Computed values

Within DFT (r2SCAN), Cs2Hg3CdF12 in R-3m is found to have an orbital-resolved DOS at EF for Hg 5d (eV⁻¹ per Hg atom) of 0.45, an orbital-resolved DOS at EF for Cd 4d (eV⁻¹ per Cd atom) of 0.077 and an orbital-resolved DOS at EF for F 2p (eV⁻¹ per F atom) of 0.23.